Computed values

PtAg$_{5}$ in P4/mmm, No. 123 by DFT (PBEsol) -> atomic volume 16.3 Å^3/atom
AlBN2 in Cm by DFT-LDA -> atomic volume 8.8 Å^3/atom